DFT results

formula; system; theory; remark; result
gaseous Hf(CH2Ph)(NMe2)3; -; PBE0-D3(BJ); -; "dipole moment 2.14 D; HOMO energy -5.60 eV; theoretical HOMO-LUMO gap 5.27 eV; zero-point energy 949.1 kJ/mol; standard entropy at 298 K 655 J/(mol K); harmonic wavenumber of the strongest infrared band 2974 cm-1"
isolated neutral N–Ca diatomic system; lowest electronic state found, positive if the Ca end is positive; scalar-relativistic r2SCAN; -; "dipole moment (0.35 Å apart) 2.00 D; dipole moment (0.4 Å apart) 0.75 D; dipole moment (0.45 Å apart) -0.53 D; dipole moment (0.6 Å apart) -1.41 D; dipole moment (0.7 Å apart) -1.86 D; dipole moment (0.8 Å apart) -0.44 D"
gaseous Ta(C2H5)F4; -; ωB97X-D3(BJ); -; dipole moment 2.03 D
isolated neutral Ar–Y diatomic system; lowest electronic state found, positive if the Y end is positive; scalar-relativistic r2SCAN; -; "dipole moment (0.25 Å apart) 1.91 D; dipole moment (0.3 Å apart) 1.04 D; dipole moment (0.35 Å apart) 0.63 D; dipole moment (0.4 Å apart) -0.37 D; dipole moment (0.45 Å apart) -0.97 D; dipole moment (0.5 Å apart) -0.93 D"
gaseous B(CF3); name: (trifluoromethyl)boron; ωB97M-V without VV10//ωB97X-D3(BJ); -; dipole moment 0.05 D
gaseous MoF5(hmds); hmds: bis(trimethylsilyl)amido; PBE0-D3(BJ); -; "dipole moment 6.83 D; HOMO energy -8.42 eV; theoretical HOMO-LUMO gap 4.20 eV; zero-point energy 635.7 kJ/mol; standard entropy at 298 K 651 J/(mol K); harmonic wavenumber of the strongest infrared band 675 cm-1"
isolated neutral Fe–As diatomic system; lowest electronic state found, positive if the As end is positive; scalar-relativistic r2SCAN; -; "dipole moment (1.2 Å apart) 0.75 D; dipole moment (1.3 Å apart) 0.30 D; dipole moment (1.4 Å apart) -0.27 D; dipole moment (1.5 Å apart) -0.71 D; dipole moment (1.6 Å apart) -1.07 D; dipole moment (1.8 Å apart) -2.77 D"
isolated neutral Si–Cd diatomic system; lowest electronic state found, positive if the Cd end is positive; scalar-relativistic r2SCAN; -; "dipole moment (1.1 Å apart) -0.39 D; dipole moment (1.2 Å apart) -0.06 D; dipole moment (1.3 Å apart) 0.24 D; dipole moment (1.4 Å apart) 0.55 D; dipole moment (1.5 Å apart) 0.85 D; dipole moment (1.6 Å apart) 1.15 D"
gaseous TaCl4(NHMe); -; PBE0-D3(BJ); -; "dipole moment 3.16 D; HOMO energy -8.23 eV; theoretical HOMO-LUMO gap 4.99 eV; zero-point energy 156.1 kJ/mol; standard entropy at 298 K 455 J/(mol K); harmonic wavenumber of the strongest infrared band 363 cm-1"
gaseous Pt(PF3)2; -; PBE0-D3(BJ); -; "dipole moment 0.07 D; HOMO energy -7.17 eV; theoretical HOMO-LUMO gap 5.01 eV; zero-point energy 55.3 kJ/mol; standard entropy at 298 K 452 J/(mol K); harmonic wavenumber of the strongest infrared band 879 cm-1"
gaseous Ru(C9H12)(acac)2 (C9H12 has SMILES C1=CC2CC=CC(C1)C2); from the crystal with space group P-1, 2 formula units per primitive cell; rev-vdW-DF2; -; "dipole moment 1.52 D; mean Ru-O bond length 2.075 Å; mean Ru-C bond length 2.194 Å"
gaseous AlC9F6H16NO2, the monomer of Al2(C7H10F6NO2)2(Me)4 (C7H10F6NO2 has SMILES COCCNCC([O-])(C(F)(F)F)C(F)(F)F); from the crystal with space group P21/c, 2 formula units per primitive cell, hypothetical packing copied from the In analogue; rev-vdW-DF2; -; "dipole moment 6.65 D; lowest harmonic wavenumber 29 cm-1"
gaseous SnCl3(OAc); -; PBE0-D3(BJ); -; "dipole moment 4.28 D; HOMO energy -9.14 eV; theoretical HOMO-LUMO gap 6.51 eV; zero-point energy 145.2 kJ/mol; standard entropy at 298 K 448 J/(mol K); harmonic wavenumber of the strongest infrared band 1484 cm-1"
gaseous Pt(CO)3(PEt3); -; PBE0-D3(BJ); -; "dipole moment 5.26 D; HOMO energy -6.14 eV; theoretical HOMO-LUMO gap 5.71 eV; zero-point energy 589.8 kJ/mol; standard entropy at 298 K 601 J/(mol K); harmonic wavenumber of the strongest infrared band 2089 cm-1"
gaseous NbF; -; PBE0-D3(BJ); -; "dipole moment 2.78 D; HOMO energy -5.20 eV; theoretical HOMO-LUMO gap 2.87 eV; zero-point energy 3.9 kJ/mol; standard entropy at 298 K 248 J/(mol K); harmonic wavenumber of the strongest infrared band 654 cm-1"
gaseous SbCl2(hmds); hmds: bis(trimethylsilyl)amido; PBE0-D3(BJ); -; "dipole moment 3.55 D; HOMO energy -7.42 eV; theoretical HOMO-LUMO gap 6.08 eV; zero-point energy 608.7 kJ/mol; standard entropy at 298 K 619 J/(mol K); harmonic wavenumber of the strongest infrared band 893 cm-1"
gaseous HCN; -; PBE0-D3(BJ); -; "dipole moment 3.04 D; HOMO energy -10.45 eV; theoretical HOMO-LUMO gap 10.36 eV; zero-point energy 43.2 kJ/mol; standard entropy at 298 K 201 J/(mol K)"
gaseous InMe2(SMe); name: (methanethiolato)dimethylindium; ωB97M-V without VV10//ωB97X-D3(BJ); -; dipole moment 2.14 D
isolated neutral Cr–Xe diatomic system; lowest electronic state found, positive if the Xe end is positive; scalar-relativistic r2SCAN; -; "dipole moment (0.7 Å apart) -5.16 D; dipole moment (0.8 Å apart) -2.44 D; dipole moment (0.9 Å apart) -0.28 D; dipole moment (1 Å apart) 0.71 D; dipole moment (1.1 Å apart) 0.54 D; dipole moment (1.2 Å apart) 0.25 D"
isolated neutral Na–Cl diatomic system; lowest electronic state found, positive if the Cl end is positive; scalar-relativistic r2SCAN; -; "dipole moment (0.4 Å apart) -0.24 D; dipole moment (0.45 Å apart) -0.70 D; dipole moment (0.5 Å apart) -0.24 D; dipole moment (0.6 Å apart) -1.07 D; dipole moment (0.7 Å apart) -1.36 D; dipole moment (0.8 Å apart) -1.31 D"
gaseous TaOI; name: iodooxotantalum; ωB97M-V without VV10//ωB97X-D3(BJ); a ground state's spin is unsure; dipole moment 3.41 D
gaseous HfCpCl3; -; PBE0-D3(BJ); -; "dipole moment 4.05 D; HOMO energy -7.98 eV; theoretical HOMO-LUMO gap 6.30 eV; zero-point energy 232.0 kJ/mol; standard entropy at 298 K 418 J/(mol K)"
an isolated pair of neutral Cr and Ba atoms; lowest electronic state found, positive if the Ba end is positive; scalar-relativistic r2SCAN; -; "dipole moment (2.2 Å apart) 4.78 D; dipole moment (2.4 Å apart) 4.15 D; dipole moment (2.6 Å apart) 3.85 D; dipole moment (2.8 Å apart) 1.70 D"
gaseous SbH2Me; name: dihydrido(methyl)antimony; ωB97M-V without VV10//ωB97X-D3(BJ); -; dipole moment 0.72 D